Calculated properties

DFT (PBEsol) gives the (110) facet of MnCrNb<sub>2</sub> in Fm-3m (t<sub>film</sub> = 6.5 Å) a magnetic moment of 0.55 μB/atom. PET-OMat-S (machine-learned potential) gives Pt<sub>4</sub>MoNb in Pmmm (remark: without LO-TO splitting) a highest zone-center phonon of 204 cm-1. SG4 predicts that Cu<sub>3</sub>Sb in Pm-3m has a volume of 14.2 Å³/atom. r²SCAN+rVV10 predicts that Rb4IrO4 in C2/m has a largest spin moment on one atom of 1.360 μB. r2SCAN meta-GGA gives Sn<sub>2</sub>GaPd<sub>3</sub>Sr<sub>3</sub> in Amm2 a mean distance from Sn to its 6 nearest neighbours of 2.953 Å. r2SCAN meta-GGA predicts that a neutral Bi vacancy defect in Bi<sub>4</sub>Rh in C2/m (30 atoms per supercell) has a mean outward shift of the defect site's first shell of neighbours of 0.258 Å and a largest shift of a host atom of 0.406 Å. r²SCAN+rVV10 predicts that the (101) surface of MnAu4Ag in P4/mmm (12.5 Å film) (remark: not the ground state) has a density of states within about 0.2 eV of the Fermi level of 0.312 states/eV per atom and a largest spin moment on one atom of 4.378 μB. HSE06 hybrid DFT gives a Sb substitutional on P in IrFeCaP<sub>2</sub> in I-4m2 (1 out of 10) (remark: doubtful: it relaxed to a cell whose proportions differ from the given one's by over 8%) a substitution energy of 1.87 eV. HSE06 hybrid DFT gives the (110) facet of m-NbLaO<sub>4</sub> (t<sub>film</sub> = 9.8 Å) an ionization potential of 6.16 eV. rMS-RPBEl predicts that the (101) facet of Nb<sub>9</sub>Ta in P4/mmm (t<sub>film</sub> = 12.8 Å) has a density of states within about 0.2 eV of the Fermi level of 1.151 states/eV per atom. HISS predicts that the (0001) facet of hexagonal Pt<sub>3</sub>U (t<sub>film</sub> = 7.4 Å) has a magnetic moment of 0.43 μB/atom. r²SCAN+D3(BJ) predicts that a sheet of Ga<sub>2</sub>SeS in P2/m (thickness of 2 layers) has a hole mass (harmonic mean over directions) of 3.726 m_e. r2SCAN meta-GGA predicts that a Si substitutional on P (next to 1 Al and 3 Ga) in AlGa<sub>2</sub>BP<sub>4</sub> in P3m1 (1 out of 16) has a substitution energy of 2.05 eV. MACE-MPA-0 (machine-learned potential) predicts that PtIr<sub>3</sub>Eu<sub>2</sub> in R-3m has a volume of 18.9 Å³/atom. r²SCAN+rVV10 predicts that Bi substituting for Sn in Sn2WMo2S10 in P1 (1 in 4) has a lattice constant a of 5.715 Å, a lattice constant b of 6.412 Å, a lattice constant c of 9.300 Å, a mean distance from the doped site to its 6 nearest neighbours of 2.766 Å and a change in volume per atom of 1.666 %. WC gives the (10-11) surface of α-B in R-3m (4.0 Å film) an electron affinity of 5.16 eV.